{"compound": "CuAlS2(110) on top of CuGaS2(110)", "method": "r²SCAN+rVV10", "interfacial work of separation [J m-2]": 1.49, "shortest nearest-neighbour distance across the interface [Å]": 2.26, "interface dipole potential step ΔV [eV]": 0.0873}
{"compound": "MoP(10-10) on top of Nb2AlC(0001)", "method": "r²SCAN+rVV10", "interfacial work of separation [J m-2]": 4.82, "shortest nearest-neighbour distance across the interface [Å]": 2.39, "work function of MoP minus that of Nb2AlC [eV]": 0.611}
{"compound": "Sb(0001) in contact with ε-TaN-structured TaN(10−11)", "method": "r²SCAN+rVV10", "interfacial work of separation [J m-2]": 1.15, "work of adhesion (capped at twice the metal surface energy) [J m-2]": 0.601, "angle of contact [deg]": 0, "interfacial separation [Å]": 2.00}
{"compound": "Co(0001) on ZrO2(210) (polar orthorhombic hafnia structure)", "expt.": "Co on ZrO2: work of adhesion 0.95 J/m² (liquid metal)", "method": "r²SCAN+rVV10", "remark": "this method failed a lab check: a work of adhesion's change between two substrates", "interfacial work of separation [J m-2]": 1.37, "work of adhesion (capped at twice the metal surface energy) [J m-2]": 1.37, "angle of contact [deg]": 117}